SiC (P63mc), slip by 1/3[1-100] on (0001), 6H polytype, in the glide set, under 2% compressive biaxial strain in the plane by LDA on r²SCAN geometries (remark: not checked against measurements) => γ_usf with in-plane atomic positions held fixed and relaxation along the plane normal 3362 mJ/m², generalized stacking fault energy (GSFE) at the end of the slip path, relaxed only normal to the fault plane 3.2 mJ/m²